{"formula": "BiScS2", "sg": "#15", "case": "neutral Bi monovacancy", "xc": "r2SCAN+rVV10", "change in net magnetic moment per vacancy [μB]": 0.00}
{"formula": "Rb2CdO2", "sg": "#139", "case": "neutral Cd monovacancy", "xc": "DFT (r2SCAN)", "change in net magnetic moment per vacancy [μB]": 0.00}
{"formula": "Li3VO4 (trilithium vanadate)", "sg": "#215", "case": "neutral O monovacancy", "xc": "r2SCAN+rVV10", "change in net magnetic moment per vacancy [μB]": 0.00}
{"formula": "Ti2W2AlC3", "sg": "P63/mmc", "case": "neutral Al vacancy", "xc": "DFT (r2SCAN)", "change in net magnetic moment per vacancy [μB]": 0.00}
{"formula": "ZnAl4As4Se", "sg": "#160", "case": "neutral Al monovacancy", "xc": "DFT (r2SCAN)", "change in net magnetic moment per vacancy [μB]": 1.98}
{"formula": "Hf17TiO19N11", "sg": "#8", "case": "neutral N monovacancy", "xc": "DFT (r2SCAN)", "change in net magnetic moment per vacancy [μB]": 1}
{"formula": "MnAs2O4", "sg": "#5", "case": "neutral O monovacancy", "xc": "r2SCAN+U", "change in net magnetic moment per vacancy [μB]": 0.00}
{"formula": "BaYCuTe3", "sg": "#63", "case": "neutral Te monovacancy", "xc": "DFT (r2SCAN)", "change in net magnetic moment per vacancy [μB]": 0.00}
{"formula": "CuCd2InSe4", "sg": "I-42m", "case": "neutral Cd vacancy", "xc": "r2SCAN+rVV10", "change in net magnetic moment per vacancy [μB]": 0.00}
{"formula": "Ca15Ge8SiO32", "sg": "#1", "case": "neutral Ge monovacancy", "xc": "DFT (r2SCAN)", "change in net magnetic moment per vacancy [μB]": 0.00}
{"formula": "Er8Os5Ag3", "sg": "#221", "case": "neutral Os monovacancy", "xc": "DFT (r2SCAN)", "remark": "4f moments left out", "change in net magnetic moment per vacancy [μB]": 0.00}
{"formula": "Ca2RuO4 (dicalcium ruthenate)", "sg": "#14", "case": "neutral O monovacancy", "xc": "DFT (r2SCAN)", "change in net magnetic moment per vacancy [μB]": 0.00}
{"formula": "HfTaC2", "sg": "R-3m", "case": "neutral C vacancy", "xc": "DFT (r2SCAN)", "change in net magnetic moment per vacancy [μB]": 0.00}
{"formula": "HfTa2Nb2W12Os2", "sg": "#12", "case": "neutral Nb monovacancy", "xc": "DFT (r2SCAN)", "change in net magnetic moment per vacancy [μB]": 0.00}
{"formula": "CaPtSiO5", "sg": "#19", "case": "neutral O monovacancy", "xc": "DFT (r2SCAN)", "change in net magnetic moment per vacancy [μB]": 0.00}
{"formula": "B2 IrGa", "case": "neutral Ir monovacancy", "xc": "DFT (r2SCAN)", "change in net magnetic moment per vacancy [μB]": 0.00}